Task: estimate the r²SCAN+D3(BJ)-ATM result for a neutral vacancy on the P sublattice (VP) (4-fold site) in K2P3 in No. 69 (in the phosphorus-rich limit, using a cell of 30 atoms) (remark: doubtful: it includes the strain energy of another functional's geometry).
Answer: formation energy 1.43 eV